Simulation summary

Compound & Case & Functional & Remark & Result \\
\hline
freestanding SnO$_{2}$ thin film with (100) surfaces and 3 cation layers derived from the orthorhombic α-PbO$_{2}$-type structure (Pbcn) & pristine surface, indexed using lattice parameters 4.7, 5.7 and 5.2 Å & r2SCAN+rVV10 & this method missed its lab check & change from the bulk in the spacing between cation layers 1 and 2 (counted from the surface, mean of both faces) -1.4 % \\
free-standing (110) slab of monoclinic (P21/c) HfO$_{2}$ with 8 cation layers & with 3 NH in place of 3 O per face in a 38 Å² surface unit cell & r2SCAN+rVV10 & not checked against measurements & change from the bulk in the spacing between cation layers 1 and 2 (counted from the surface, mean of both faces) -10.3 %; change from the bulk in the spacing between cation layers 2 and 3 (counted from the surface, mean of both faces) 2.0 %; change from the bulk in the spacing between cation layers 3 and 4 (counted from the surface, mean of both faces) -2.4 %; change from the bulk in the spacing between cation layers 4 and 5 (counted from the surface, mean of both faces) 1.4 % \\
substrate-free ZrO$_{2}$ film 5 cation layers thick, cut parallel to the (211) plane of the antipolar Pbca crystal & indexed with a = 10.1 Å, b = 5.3 Å, c = 5.1 Å, coverage of 3 HF per 91 Å² on each surface & r2SCAN+rVV10 & not checked against measurements & change from the bulk in the spacing between cation layers 1 and 2 (counted from the surface, mean of both faces) 0.1 %; change from the bulk in the spacing between cation layers 2 and 3 (counted from the surface, mean of both faces) -0.1 % \\
freestanding (110)-oriented nonpolar Pbcn Hf$_{0.5}$Zr$_{0.5}$O$_{2}$ thin film with a thickness of 4 cation layers & indices defined for lattice constants 5.0, 5.7, 5.2 Å, hafnium and zirconium occupying alternate planes, double-sided adsorption with 2 H$_{2}$O per side in a 39 Å² cell & r2SCAN+rVV10 & not checked against measurements & change from the bulk in the spacing between cation layers 1 and 2 (counted from the surface, mean of both faces) -0.1 %; change from the bulk in the spacing between cation layers 2 and 3 (counted from the surface, mean of both faces) 0.0 % \\